Computed values

When K2Sb2SSe3 (space group P1) is calculated with DFT-LDA, the θD from elastic constants is 166.6 K. We ran PET-MAD-S 1.6 (machine-learned potential) on MgCd3Te3Se (space group Pm) and found that its θD from elastic constants is 168.3 K. We ran DFT (PBEsol) on CuTlI4 (space group I-4, no. 82) and found that its θD from elastic constants is 97.46 K. We ran DFT (PBEsol) on TiVW2N4 (space group Pmm2, no. 25) and found that its θD from elastic constants is 704.9 K. We ran DFT (PBEsol) on V5Fe (space group Cmmm, no. 65) and found that its θD from elastic constants is 452.1 K. When MnPtBr6 (space group R-3) is calculated with HISS, the θD from elastic constants is 190.8 K. We ran r2SCAN meta-GGA on Sr2CaSe3 (space group P-3m1) and found that its θD from elastic constants is 290.3 K. When Cs2TiSe3 (space group Cmcm, no. 63) is calculated with DFT (PBEsol), the θD from elastic constants is 155.0 K. When ordered RuGa0.5Al0.5 (space group P4/mmm, no. 123) is calculated with r2SCAN meta-GGA, the θD from elastic constants is 486.2 K. When Ta2Ti4CN2 (space group C2) is calculated with DFT (PBEsol), the θD from elastic constants is 528.2 K. When Sr4SbTe2Cl (space group I4/mmm, no. 139) is calculated with DFT (PBEsol), the θD from elastic constants is 211.8 K. We ran HSE06 hybrid DFT on La3Al2 (space group Immm, no. 71) and found that its θD from elastic constants is 242.8 K. We ran r2SCAN meta-GGA on PbMg4Te2Se3 (space group Cm, no. 8) and found that its θD from elastic constants is 162.1 K. We ran SevenNet-0 (machine-learned potential) on Mg2CdSnTe4 (space group P2/m, no. 10) and found that its θD from elastic constants is 199.2 K. We ran DFT (PBEsol) on Ba3As2P (space group P-62m, no. 189) and found that its θD from elastic constants is 196.8 K. We ran DFT (PBEsol) on Hf3WO8 (space group Immm) and found that its θD from elastic constants is 426.9 K. We ran DFT (PBEsol) on Li2TlSbBr6 (space group R-3, no. 148) and found that its θD from elastic constants is 141.7 K. We ran DFT (PBEsol) on TiSi3C4 (space group P3m1, no. 156) and found that its θD from elastic constants is 774.0 K. When Zr2GeC (space group R3m, no. 160) is calculated with DFT (PBEsol), the θD from elastic constants is 484.1 K. When Co2Mn3O8 (space group P6_3mc, no. 186) is calculated with DFT (PBEsol) (remark: not the ground state), the θD from elastic constants is 619.6 K. We ran DFT (PBEsol) on Cd2PbS2Te (space group Imm2) (remark: doubtful: it relaxed to a cell whose proportions differ from the given one's by over 8%) and found that its θD from elastic constants is 145.8 K. When FeAsS (iron arsenic sulfide) (space group P2_1/c, no. 14) is calculated with r2SCAN meta-GGA, the θD from elastic constants is 612.3 K. We ran DFT (PBEsol) on TaWMo2As4 (space group Amm2, no. 38) and found that its θD from elastic constants is 427.1 K. When NbIrCo2 (space group P4/mmm, no. 123) is calculated with DFT (PBEsol), the θD from elastic constants is 497.0 K.